When Fe<sub>3</sub>Mn<sub>2</sub>Ni<sub>7</sub> (space group Pmmm) is calculated with DFT (PBE), the ΔH<sub>f</sub> is -0.03 eV atom⁻¹.